Computed values

## H<sub>3</sub>PO<sub>4</sub>-promoted aqueous-phase hydrolysis of the Si-O linkage in the SiF<sub>3</sub>-OSi(OH)F<sub>2</sub> cluster representing SiO<sub>2</sub>, 3 further explicit waters, etchant at 1 mol/L, associative path
PBE0-D3(BJ)/SMD//B3LYP-D4 results
remark: this method missed its lab check; the change with temperature is unreliable; a lower path may exist
log10 of the per-bond transition state theory rate in s⁻¹ at 80 °C in 1 M etchant: 5.3
log10 of the per-bond transition state theory rate in s⁻¹ at 160 °C in 1 M etchant: 4.8

## the aqueous cleavage of the Si-O bond of Si(OH)2F-OSi(OH)3 (a cluster model of SiO2) by water, 1 further explicit water, in pure water, associative path
PBE0-D3(BJ)/SMD//B3LYP-D4 results
remark: this method missed its lab check; the change with temperature is unreliable
lg(k/s⁻¹) per bond from Eyring theory in pure H2O at 80 °C: 0.3
lg(k/s⁻¹) per bond from Eyring theory in pure H2O at 160 °C: 0.9

## the aqueous cleavage of the Ti-O bond of TiF3-OSi(OH)3 (a cluster model of a silicate of Ti) by HCl, 3 further explicit waters, etchant at 1 mol/L, its parts already together, a path on which the metal first binds the new group
ωB97M-V/C-PCM//B3LYP-D4 results
remark: this method missed its lab check; the change with temperature is unreliable; rough, as its top isn't a saddle; the metal has fewer neighbors than in many solids, so may react far more easily than its film; the metal may hold too few waters; ωB97M-V's barriers on metals are below measured ones; forms with a further bridge, which can be much lower, were left out
log10 of the reaction rate per bond in 1/s from the Eyring equation at 80 °C with the preassociated etchant complex at 1 M: 5.7

## reaction of F⁻ with the SiGe oxide cluster model Ge(OH)<sub>3</sub>-OSiH<sub>3</sub> that breaks the Ge–O bond in aqueous solution, 2 further explicit waters, etchant at 1 mol/L, associative path
PBE0-D3(BJ)/SMD//B3LYP-D4 results
remark: this method missed its lab check; the change with temperature is unreliable
log10 of the per-bond transition state theory rate in s⁻¹ at 80 °C in 1 M etchant: 5.0

## the aqueous cleavage of the Ge-H bond of GeH2(SiH3)-H (a cluster model of SiGe) by F⁻, 3 further explicit waters, etchant at 1 mol/L, direct path with no adduct
PBE0-D3(BJ)/SMD//B3LYP-D4 results
remark: this method missed its lab check; the change with temperature is unreliable; ωB97M-V's barriers for Ge and SiGe are far above those from measured etch rates
log10 of the per-bond transition state theory rate in s⁻¹ at 80 °C in 1 M etchant: -12.4

## aqueous-phase Si–H bond scission in Si(OH)<sub>3</sub>-H by water (aided by H<sub>3</sub>PO<sub>4</sub>), 3 further explicit waters, etchant at 1 mol/L, associative path
PBE0-D3(BJ)/SMD//B3LYP-D4 results
remark: this method missed its lab check; the change with temperature is unreliable
log10 of the per-bond transition state theory rate in s⁻¹ at 80 °C in 1 M etchant: -2.5
log10 of the per-bond transition state theory rate in s⁻¹ at 160 °C in 1 M etchant: -1.5

## Ga–N bond cleavage in GaCl<sub>2</sub>(H<sub>2</sub>O)-NH<sub>2</sub> (a cluster model of GaN) by HBr in aqueous solution, 3 further explicit waters, etchant at 1 mol/L, its parts already together, a path on which the metal first binds the new group
ωB97M-V/SMD//B3LYP-D4 results
remark: this method missed its lab check; the change with temperature is unreliable; the metal has fewer neighbors than in many solids, so may react far more easily than its film; the metal may hold too few waters; ωB97M-V's barriers on metals are below measured ones
log10 of the reaction rate per bond in 1/s from the Eyring equation at 80 °C with the preassociated etchant complex at 1 M: 5.7

## aqueous cleavage of the Si-P bond of SiH2(OH)-PH2 (a cluster model of phosphorus-doped silicon) by OH⁻ with N(CH3)4⁺, 3 further explicit waters, etchant at 1 mol/L, its parts already together, associative path
LC-ωPBE-D3(BJ)/SMD//B3LYP-D4 results
remark: this method missed its lab check; the change with temperature is unreliable
log10 of the reaction rate per bond in 1/s from the Eyring equation at 80 °C with the preassociated etchant complex at 1 M: 4.4

## Si(OSiH<sub>3</sub>)<sub>2</sub>(SiH<sub>3</sub>)-H + NH<sub>2</sub>O⁻ (Si-H cleavage in water, Si native oxide cluster model), 3 further explicit waters, etchant at 1 mol/L, associative path
PBE0-D3(BJ)/SMD//B3LYP-D4 results
remark: this method missed its lab check; the change with temperature is unreliable
log10 of the per-bond transition state theory rate in s⁻¹ at 80 °C in 1 M etchant: 5.9

## aqueous-phase Si–O bond cleavage by H2O, aided by NH<sub>3</sub>, in the SiO_xN_y model cluster Si(NH<sub>2</sub>)(OH)<sub>2</sub>-OSiH<sub>3</sub>, 3 further explicit waters, etchant at 1 mol/L, associative path
ωB97M-V/C-PCM//B3LYP-D4 results
remark: this method missed its lab check; the change with temperature is unreliable; probably overstates the barrier, as another protonated group would leave first
log10 of the per-bond transition state theory rate in s⁻¹ at 80 °C in 1 M etchant: 0.4

## aqueous cleavage of the Si-O bond of Si(OH)F2-OH by HF2⁻ with NH4⁺, 3 further explicit waters, etchant at 1 mol/L, its parts already together, associative path
DLPNO-CCSD(T)/CBS//B3LYP-D4 plus ωB97M-V/SMD solvation results
remark: this method missed its lab check; the change with temperature is unreliable
log10 of the reaction rate per bond in 1/s from the Eyring equation at 80 °C with the preassociated etchant complex at 1 M: 6.9

## Si–Ge bond cleavage in SiF<sub>3</sub>-Ge(SiH<sub>3</sub>)<sub>3</sub> (a cluster model of SiGe) by HF in aqueous solution, 3 further explicit waters, etchant at 1 mol/L, associative path
ωB97M-V/C-PCM//B3LYP-D4 results
remark: this method missed its lab check; the change with temperature is unreliable; B3LYP-D4 and ωB97M-V disagree, so the saddle may be misplaced; ωB97M-V's barriers for Ge and SiGe are far above those from measured etch rates
log10 of the per-bond transition state theory rate in s⁻¹ at 80 °C in 1 M etchant: -0.4